* amorphous InGaZnO4, O atom (neighbours Zn at 2.10 Å (which has 4 O), In at 2.11 Å (4 O), In at 2.28 Å (5 O), In at 2.42 Å (5 O); 2.45 Å from the defect) at an O vacancy (charge 0; the missing O was bonded to 3 In; nearest metals In at 1.7 Å, In at 1.8 Å, In at 2.1 Å, Zn at 3.1 Å and In at 3.2 Å): LAK on r2SCAN geometries (remark: such values missed their lab check; a learned potential made the glass) NQCC C_Q for ¹⁷O 4.30 MHz, EFG tensor asymmetry 0.15
* atomic H adsorbed on bare α-quartz SiO2(0001), closed by siloxane bridges, 0.70 adsorbates per nm²: r2SCAN+rVV10 min. nonbonded d(H···O), H in adsorbate, O in surface 2.92 Å
* Ru(0001) slab with an ordered (2×2) overlayer of O adatoms in threefold hcp positions (¼ monolayer), C atom (bonded to 2 H, N and C; C-N 1.48 Å, C-C 1.54 Å) of intact adsorbed trimethyl(pyrrolidino)silane, adsorbate coverage of 0.99 per nm²: PBEsol ΔSCF on r2SCAN+rVV10 geometries (remark: its lab check passed, but had no case like this; the hole is probably overscreened in this small cell) C 1s core-level binding energy relative to EF (calibrated against one experimental peak) 285.44 eV
* free-standing (010) slab of monoclinic (P21/c) HfO2 with 6 cation layers, H2O adsorbed on both faces, 1 per 26 Å² on each: r2SCAN on r2SCAN+rVV10 geometries (remark: the same calculation in r2SCAN+rVV10 missed its lab check) γ_surf (mean of both faces, relative to the crystal and free H2O at 0 K) 0.69 J m⁻², adsorption energy per H2O relative to the bare film (negative if favorable) -1.444 eV
* clean Mo(110) surface, N atom (in H3N2; bonded to H and N, and to 2 Mo of the surface) of the adsorbed product of the step N2H4 → NHNH2* + H* (N2H4 dissociates at a bond to H), adsorbate coverage of 0.89 per nm²: r2SCAN ΔSCF on r2SCAN+rVV10 geometries (remark: the product may have lower forms) N 1s core-level binding energy relative to EF (calibrated against one experimental peak) 399.25 eV